bare Mo(110) versus amorphous Si3N4 with 4.3 NH2 and 4.3 NH per nm², initial uptake of MoO2Cl2 after the inhibitor phenol (100 Pa; a layer with a one-molecule gap in each cell wherever it stays), precursor at 10 Pa | transition-state theory on optB88-vdW//r2SCAN+rVV10 (no better than guessing on published processes) (remark: r2SCAN+rVV10 missed its lab check on sticking probabilities; first steps on ideal surfaces, not a film's selectivity; one patch of a glass that a learned potential made; the slab has a lower form; this approach missed its lab check on selectivity; uptake on Mo(110) may be too high) | log10[uptake rate on Mo(110) / uptake rate on Si₃N₄] at 250 °C 0.7